DFT results

reaction Co(iPr-amd)2* → Co(iPr-amd)* + iPr-amd* on Co/Si-terminated CoSi2(110), iPr-amd: N,N'-diisopropylacetamidinate by RPBE//rev-vdW-DF2 (remark: this method puts whole depositions too far uphill; may be bound too weakly, as this method favours another spin) → ΔEr (each adsorbed species calculated separately) -3.39 eV
CH3N(CH2)NH(a) → CH3N(CH)NH(a) + H(a) on the Pt(111) facet by optB88-vdW//rev-vdW-DF2 (remark: not checked against measurements) → ΔEr (each adsorbed species calculated separately) 0.00 eV
the reaction SiH4* → SiH3* + H* on Si-terminated tetragonal WSi2(112) precovered with 4.8 CH3 per nm², 1.24 nm² cell by rev-vdW-DF2 (remark: not checked against measurements) → ΔEr (each adsorbed species calculated separately) -0.29 eV
*TiF4 + *SiI3 → *TiF3 + *SiFI3 on the mixed Si/Ti-terminated Ti5Si3(0001) surface by optB88-vdW//rev-vdW-DF2 (remark: this method puts whole depositions too far uphill; the program warned about an electronic state) → ΔEr (each adsorbed species calculated separately) 1.74 eV
the reaction HCOOH* → CHOH* + O* on Rh(111) precovered with 1.3 (Cp) per nm², 1.57 nm² cell by RPBE//rev-vdW-DF2 (remark: not checked against measurements) → ΔEr (each adsorbed species calculated separately) 0.47 eV
Si(100)-(2×1) with a monolayer of hydrogen (one H on every dimerized Si), reaction Si-H* + SiH2(NMe2)2 → Si-SiH2(NMe2)* + HNMe2 (ligand exchange on a hydrogen-ended surface), 1.18 nm² cell by RPBE//r²SCAN+rVV10 (remark: not checked against measurements; the by-product is still bonded) → pre-desorption reaction energy E_rxn (vs. separated reactants) 1.30 eV
the reaction Si2H6* → SiH3SiH2* + H* on Si-terminated NiSi2(111) precovered with 5.2 CH2CHCH2 per nm², 1.15 nm² cell by rev-vdW-DF2 (remark: not checked against measurements; the surface itself rearranges; the layer rearranges into a lower form than its reference; the layer rearranges into a higher form than its reference, and a lower one may exist; the layer has a lower arrangement that the search missed; the search may have missed a lower arrangement of the layer) → ΔEr (each adsorbed species calculated separately) -0.17 eV
surface dissociation step Hf(NH3)Cl4* + * → Hf(NH3)Cl3* + Cl* on Hf/N-terminated HfN(100) by optB88-vdW//rev-vdW-DF2 (remark: this method puts whole depositions too far uphill) → ΔEr (each adsorbed species calculated separately) 0.70 eV